Simulation summary

Compound & Space group & Case & Method & Remark & Result \\
\hline
rutile tin dioxide & P4$_{2}$/mnm & Au at the Sn position (Au$_{\mathrm{Sn}}$), total magnetic moment 0 μB for q = +1 and 1 μB for q = 0 & DD-r2SCAN & such barriers missed their lab check, and real ones can be far lower & activation barrier for capture of an electron at charge +1, Marcus model 0.05 eV; E$_{b}$,p (classical, CC diagram, q = 0 before capture) 0.30 eV; Marcus activation energy for hole capture by the defect in charge state 0 0.23 eV \\
Bi-substituted rutile TiO$_{2}$ with interstitial hydrogen (16-f.u. supercell, 1 Bi_Ti, 1 H_i) & - & space group P1, lowest-energy configuration sampled, fully relaxed at zero pressure, a ≤ b in the parent rutile frame & PBEsol on r2SCAN+rVV10 geometries & this method missed its lab check; the rutile cell can't hold a distortion that may lower it & optical dielectric constant ε$_{opt}$ (E ∥ a) 7.22; clamped-ion permittivity along the b axis 7.28; high-frequency relative permittivity parallel to the c axis 8.51 \\
bare, unpassivated NiSi(010) (space group No. 62, Pnma setting, b shortest) & - & F atom (bonded to C; one of 3 alike) of intact adsorbed CF3, adsorbed at a surface density of 0.89 × 10¹⁴ per cm² & r2SCAN ΔSCF on r2SCAN+rVV10 geometries & its lab check passed, but had no case like this; the thin slab distorts; the surface is metastable, as it has a lower form; at best metastable, as a reacted form is lower & F 1s binding energy (referenced to the Fermi level, calibrated to one measured line) 686.68 eV \\
aqueous cleavage of the Sn-O bond of Sn(OH)3-OSn(OH)2CH3 (a cluster model of a tin-oxo resist) by H2O2 (keeping its O-O bond) & - & 3 additional explicit water molecules, 1 M etchant, pathway in which the metal first binds the incoming group & ωB97M-V/C-PCM//B3LYP-D4 & this method missed its lab check; in ωB97M-V/SMD it lies below a neighboring minimum, so is no barrier from that side; includes the metal's uptake of water; the metal may hold too few waters; forms with a further bridge, which can be much lower, were left out & G(TS2) − G(separated reactants) for H transfer at 25 °C -56.1 kJ/mol \\
AlSb & F-43m & N on Sb's site, charge -1, 1 unpaired electron, no free-carrier scattering, 1e20 defects/cm³ & PBEsol (partly with r2SCAN force constants) + T-matrix and Boltzmann transport & the same calculation in r2SCAN missed its lab check on dopants that give free carriers; leaves out scattering by the defect's spin or reorientation & mean phonon-defect scattering rate τ⁻¹ at 0.5 THz from the mass perturbation V$_{M}$ alone 0.061 ns⁻¹; mean phonon-defect scattering rate τ⁻¹ at 1 THz from the mass perturbation V$_{M}$ alone 0.99 ns⁻¹; mean phonon-defect scattering rate τ⁻¹ at 1.5 THz from the mass perturbation V$_{M}$ alone 7.9 ns⁻¹; mean phonon-defect scattering rate τ⁻¹ at 2 THz from the mass perturbation V$_{M}$ alone 32 ns⁻¹; mean phonon-defect scattering rate τ⁻¹ at 3 THz from the mass perturbation V$_{M}$ alone 130 ns⁻¹ \\
uncoated rutile-phase GeO$_{2}$(110) & - & ordered monolayer of the thiol C4H10S (R-SH → RS* + H*, R = butyl, H* on a surface anion), 2.8 molecules/nm², 1 per cell & rev-vdW-DF2 & this kind of calculation missed its lab check; sensitive to the slab's thickness & film thickness from the topmost atom of the uncoated substrate to the topmost atom of the monolayer, ignoring hydrogen 4.0 Å \\
the reaction Ru(dmpd)2* → Ru(CH3C(CH)CHC(CH2)CH3)(dmpd)* + H* on Ru(0001) precovered with 5.0 H per nm² & - & 1.59 nm² cell, dmpd: 2,4-dimethylpentadienyl & optB88-vdW//rev-vdW-DF2 & the same calculation in rev-vdW-DF2 missed its lab check on clean surfaces' barriers; the search may have missed a lower arrangement of the layer; any barrier to entering the layer is left out & transition-state energy relative to the gas-phase reactant -1.03 eV \\
gallium nitride & - & Mg at the Ga position complexed with Al at the Ga position (Mg$_{\mathrm{Ga}}$–Al$_{\mathrm{Ga}}$), charge -1, atom: Mg with 4 N at 2.03 to 2.04 Å, part of the defect & HSE06 ΔSCF on r2SCAN geometries & such values missed their lab check, which had only other elements; the frozen core may make Mg's shifts 10 to 20% too large & Mg 2p core-level shift with respect to Mg_Ga in the -1 charge state 0.05 eV \\